Q: What does rigid-ion Morse (force field) give for SrAl2SnO6 (space group R32, #155)?
A: The lowest optical phonon at the zone centre (negative if imaginary) is -171.4 cm⁻¹.

Task: estimate the rVV10 result for GeF4 (space group C2/c, #15).
Answer: mean electron effective mass 0.71 electron masses

Task: estimate the PBEsol result for SrCa3O12 (space group C2, #5).
Answer: formation energy -1.53 eV per atom

Q: What does SCAN+rVV10 give for C10H10Cl2HgN6O2 (space group P-1, #2) (under an applied pressure of 6 GPa)?
A: The mean electron effective mass is 4.14 electron masses.

Q: What does PBEsol give for Sc3Ir4Zn (space group R-3m, #166)?
A: The volume is 15.5 Å³ per atom.

Q: What does r2SCAN give for RbTlCu2H4 (space group F-43m, #216)?
A: The hole mass (harmonic mean over directions) is 0.439 m_e.

Q: What does BEEF-vdW give for HfZrAl (space group P6_3/mmc, #194)?
A: The elastic constant C33 is 195.4 GPa, the elastic constant C44 is 61.85 GPa, the Poisson's ratio (Hill average) is 0.274, the longitudinal speed of sound in a polycrystal is 4.829 km/s, the transverse speed of sound in a polycrystal is 2.693 km/s and the elastic Debye temperature is 327.3 K.

Task: estimate the MS-PBEl result for WCo3Si4 (space group R3, #146).
Answer: volume 11.8 Å³ per atom

Q: What does HSE06 give for chalcopyrite CuBSe2 (space group I-42d)?
A: The calculated smallest direct gap is 2.414 eV and the median energy of the optical transitions is 6.306 eV.

Task: estimate the PBEsol+SOC result for C14H26NiO6 (space group P-1).
Answer: largest spin moment on one atom 1.553 μB and largest orbital moment on one atom, in size 0.124 μB

Q: What does r2SCAN give for Ti2ZrSe5Te (space group P3m1, #156) (under biaxial strain of +1.5% in the (0001) plane) (remark: doubtful: the average over energy may be far from the value at the Fermi level itself, and can even change the other way)?
A: The density of states within about 0.2 eV of the Fermi level is 0.214 states/eV per atom.

Task: estimate the r2SCAN result for dolomite CaMgC2O6 (space group R-3, #148) (uniaxial ε_[11-20] = +1.6%, ε_⊥ = 0) (remark: doubtful: two programs disagree under PBEsol).
Answer: mean electron effective mass 1.61 electron masses